At the r2SCAN on HSE06 geometries level, the point defect W<sub>i</sub> in 4H-SiC (P6<sub>3</sub>mc) (4H polytype, charge +1, spin 1/2, about C3v symmetry, nucleus: C with 4 Si at 1.88 to 1.89 Å, 5.06 Å from the atom with the most spin, mean of 3 alike) (remark: in a test radical the isotropic part was over 25% off the all-electron value) shows an A<sub>iso</sub>(¹³C) of 8.25 MHz and a dipolar ¹³C hyperfine coupling constant T (A∥ = a<sub>iso</sub> + 2T) of 0.62 MHz.